The reaction HfCl4 → HfCl3* + Cl* at a full inhibitor layer of CF3C2H4SH (bound by CF3C2H4SH + OH* → C3H4SF3* + H2O; 3.3 per nm²) on amorphous HfO2 with 6.7 OH per 100 Å² of surface (10 Pa gas pressure, 1.19 nm² cell) was studied in transition-state theory on HSE06-D3(BJ)//r2SCAN+rVV10 (remark: not checked against measurements; from a constrained structure, not a true saddle; one patch of a glass that a learned potential made; the top may be a constrained point on the way into the layer; with estimated vibrations), where its log10 of the rate constant of the reaction from the adsorbed state in s⁻¹ (250 °C) equals 6.3.